{"compound": "Sr3ZrTiRuO9", "space_group": "P3m1", "system": "-2.4% uniaxial strain along [0001]", "method": "PBEsol", "remark": "doubtful: the average over energy may be far from the value at the Fermi level itself, and can even change the other way", "N(E) within ~0.4 eV of E_F [states/eV per atom]": 0.208, "spin polarisation near the Fermi level [%]": -53.30}
{"compound": "SnBiSbSe4", "system": "sheet", "method": "HSE06@PBE", "remark": "doubtful", "ionization potential (IP) [eV]": 5.72}
{"compound": "Pt2GeSi", "space_group": "Pmm2", "method": "r2SCAN+rVV10", "remark": "doubtful: it includes the strain energy of another functional's geometry", "formation energy from the elements [eV atom⁻¹]": -0.35}
{"compound": "T′-La2CuO4", "system": "+0.5% uniaxial strain along [100]", "method": "PET-OMAD-S (machine-learned potential)", "energy difference ΔE with respect to the unstrained lattice [meV atom⁻¹]": 0.257, "σ_uniaxial (tensile > 0) [GPa]": 1.108}
{"compound": "TaNbO5", "space_group": "Pmm2", "system": "-3% uniaxial strain along [001]", "method": "HSE06@PBE", "calculated lowest direct bandgap [eV]": 4.329}
{"compound": "Sc3Y2N5", "space_group": "I4/mmm", "method": "PET-OMat-S+D3(BJ) (machine-learned potential)", "compression modulus [GPa]": 180}
{"compound": "AlB3N4", "space_group": "P-4m2", "system": "-1.5% biaxial strain in the (110) plane", "method": "PBE", "effective mass of electrons [m0]": 0.47}
{"compound": "rock-salt CsBr", "space_group": "Fm-3m", "system": "-1.5% biaxial strain in the (001) plane", "method": "PBE", "lowest zone-centre optic mode frequency (negative when imaginary) [cm-1]": 59.52}
{"compound": "W3TiS4Te4", "space_group": "Pm", "method": "r2SCAN", "N(E) within ~0.4 eV of E_F [states/eV per atom]": 0.416}
{"compound": "YAlO3", "space_group": "Imma", "system": "at 9 GPa", "method": "PBE0@PBE", "calculated lowest direct bandgap [eV]": 7.074}
{"compound": "Ba2SrSn3O9", "space_group": "P4/mmm", "system": "+1.5% biaxial strain in the (001) plane", "method": "PBEsol", "lattice constant a [Å]": 4.166, "c lattice constant [Å]": 12.21, "ρ_calc [g/cc]": 6.757, "average nearest-neighbor distance ⟨d_NN⟩ [Å]": 2.227, "minimum first-shell distance around Ba [Å]": 2.929, "largest Ba–ligand distance in the first coordination shell [Å]": 2.946}
{"compound": "CoSiSb", "space_group": "Pbca", "method": "PBE", "magnetic moment [μB/atom]": 0.00}